Calculated properties

Compound  Symmetry  Case  Method  Remark  Result
InSSbSe2  P3m1  +1% strain along the [11-20] axis, no transverse cell relaxation  r2SCAN+D3(BJ)  -  average distance from each atom to its closest neighbor 2.718 Å; shortest bond length from Sb to its first coordination sphere 2.746 Å; d_max from Sb to its first coordination shell 2.915 Å
Ni4ScZn  F-43m  under biaxial strain of +1.5% in the (001) plane, other dimensions fixed  r2SCAN  -  average distance from each atom to its closest neighbor 2.502 Å; shortest bond length from Zn to its first coordination sphere 2.775 Å; d_max from Zn to its first coordination shell 2.924 Å
HfN6Sc5  C2/m  -1.5% strain along the [100] axis, no transverse cell relaxation  r2SCAN  -  average distance from each atom to its closest neighbor 2.220 Å; shortest bond length from Hf to its first coordination sphere 2.201 Å; d_max from Hf to its first coordination shell 2.216 Å
CdO5Zn4  Immm  +4.5% strain along the [010] axis, no transverse cell relaxation  r2SCAN  -  average distance from each atom to its closest neighbor 2.129 Å; shortest bond length from Cd to its first coordination sphere 2.317 Å; d_max from Cd to its first coordination shell 2.323 Å
CaSc2Zn6  P6/mmm  same cell size and shape as CaLa2Zn6  PBEsol  -  average distance from each atom to its closest neighbor 2.734 Å; average distance from the Sc site to its 12 nearest neighbors 3.158 Å
Ru5W  P-62m  same cell size and shape as WAu5  PBEsol  -  average distance from each atom to its closest neighbor 2.827 Å; average distance from the Ru site to its 12 nearest neighbors 2.864 Å
CsLaSeTe  R3m  same cell size and shape as CsLaSTe  HSE06  -  average distance from each atom to its closest neighbor 3.215 Å; average distance from the Se site to its 3 nearest neighbors 3.019 Å
CoGa2O6  Pnnm  same cell size and shape as IrGa2O6  r2SCAN  -  average distance from each atom to its closest neighbor 1.878 Å; average distance from the Co site to its 6 nearest neighbors 1.859 Å
Mg3Pd4Cd2  P-3m1  on the lattice of Mg3Pd4In2  r2SCAN  -  average distance from each atom to its closest neighbor 2.736 Å; average distance from the Cd site to its 14 nearest neighbors 2.982 Å
Al2PtTi6  P-62m  same cell size and shape as Hf6PtAl2  r2SCAN  -  average distance from each atom to its closest neighbor 2.811 Å; avg. 1NN shell distance (Ti site) 3.119 Å
Ba2InLi6  P-3m1  uniaxial strain ε = -1.5% along [0001]  r2SCAN  doubtful: the k-mesh, or the interpolation on it, may be too coarse  average distance from each atom to its closest neighbor 3.128 Å; shortest bond length from Li to its first coordination sphere 2.996 Å
Cu5Mo  Cmmm  same cell size and shape as MoNi5  PBEsol  -  average distance from each atom to its closest neighbor 2.466 Å; average distance from the Cu site to its 12 nearest neighbors 2.503 Å
GeIrV  P-42m  same cell size and shape as TaIrGe  r2SCAN  -  average distance from each atom to its closest neighbor 2.583 Å; avg. 1NN shell distance (V site) 2.702 Å
Ti5MoFe6  Immm  +3.6% uniaxial strain along [100], other dimensions held  PBEsol  -  average distance from each atom to its closest neighbor 2.520 Å; shortest bond length from Fe to its first coordination sphere 2.516 Å; d_max from Fe to its first coordination shell 2.597 Å
Co2Ga2Yb  I4/mmm  under biaxial strain of -3% in the (001) plane, other dimensions fixed  r2SCAN  -  average distance from each atom to its closest neighbor 2.437 Å; shortest bond length from Co to its first coordination sphere 2.290 Å; d_max from Co to its first coordination shell 2.290 Å
NiOPSi  Pmc21  same cell size and shape as MnPSiO  PBEsol  -  average distance from each atom to its closest neighbor 1.910 Å; average distance from the Ni site to its 5 nearest neighbors 2.424 Å
Ni3Pd3Sn2  P21/m  applied [001]–[010] shear of +3%  r2SCAN  -  average distance from each atom to its closest neighbor 2.590 Å; shortest bond length from Sn to its first coordination sphere 2.538 Å; d_max from Sn to its first coordination shell 3.239 Å
SSbSc  P4/nmm  +4.5% strain along the [001] axis, no transverse cell relaxation  r2SCAN  -  average distance from each atom to its closest neighbor 2.675 Å; shortest bond length from Sc to its first coordination sphere 2.601 Å; d_max from Sc to its first coordination shell 3.374 Å
Ti4PbSiN2  P-6m2  on the lattice of Ti4SnSiN2  r2SCAN  -  average distance from each atom to its closest neighbor 2.264 Å; average distance from the Pb site to its 12 nearest neighbors 3.008 Å
As5B6Sb  Cm  under biaxial strain of +2% in the (001) plane, other dimensions fixed  HSE06  -  average distance from each atom to its closest neighbor 2.099 Å; shortest bond length from As to its first coordination sphere 2.048 Å; d_max from As to its first coordination shell 2.158 Å
AlAuCu2  P4/mmm  same cell size and shape as Pd2AuAl  r2SCAN  -  average distance from each atom to its closest neighbor 2.683 Å; average distance from the Cu site to its 13 nearest neighbors 2.829 Å
Ga2Sb2Se3Te3  P2/m  applied [010]–[100] shear of +3.6%  r2SCAN+D3(BJ)  -  average distance from each atom to its closest neighbor 2.690 Å; shortest bond length from Ga to its first coordination sphere 2.539 Å; d_max from Ga to its first coordination shell 3.017 Å
CsO5RbSb2  P1  same cell size and shape as CsRbBi2O5  PBEsol  -  average distance from each atom to its closest neighbor 2.158 Å; average distance from the Sb site to its 5 nearest neighbors 2.163 Å
AlNi6Se2  I4mm  same cell size and shape as Ni6AlTe2  r2SCAN  -  average distance from each atom to its closest neighbor 2.426 Å
CaP6Pt  C2/m  same cell size and shape as SrPtP6  r2SCAN  -  average distance from each atom to its closest neighbor 2.361 Å; average distance from the Ca site to its 6 nearest neighbors 3.103 Å
I2Mg  -  ultrathin sheet  r2SCAN  -  average distance from each atom to its closest neighbor 2.932 Å; thickness t measured between outermost atomic centres 3.328 Å; lattice parameter a 4.181 Å; average distance from the Mg site to its 6 nearest neighbors 2.932 Å
CoPd2Zn  P4mm  under biaxial strain of +1.5% in the (001) plane, other dimensions fixed  PBEsol  -  average distance from each atom to its closest neighbor 2.574 Å; shortest bond length from Pd to its first coordination sphere 2.557 Å; d_max from Pd to its first coordination shell 2.816 Å
Cr3Sn  Pm-3n  same cell size and shape as Cr3Al  r2SCAN  -  average distance from each atom to its closest neighbor 2.343 Å; average distance from the Sn site to its 12 nearest neighbors 2.544 Å
full-Heusler LuNi2Sn  -  same cell size and shape as UNi2Sn  r2SCAN  -  average distance from each atom to its closest neighbor 2.781 Å; average distance from the Lu site to its 8 nearest neighbors 2.781 Å
Mg3N2  P-3m1  +3% biaxial strain in the (11-20) plane, other dimensions held  HSE06  -  average distance from each atom to its closest neighbor 2.146 Å; shortest bond length from Mg to its first coordination sphere 2.074 Å; d_max from Mg to its first coordination shell 2.505 Å
HfRh3Zr2  Immm  under biaxial strain of -1.5% in the (001) plane, other dimensions fixed  r2SCAN  -  average distance from each atom to its closest neighbor 2.699 Å; shortest bond length from Hf to its first coordination sphere 2.684 Å; d_max from Hf to its first coordination shell 2.687 Å
Lu3ScHfN4  Cm  +3% shear strain between [010] and [100]  r2SCAN  -  average distance from each atom to its closest neighbor 2.228 Å; shortest bond length from Sc to its first coordination sphere 2.182 Å; d_max from Sc to its first coordination shell 2.429 Å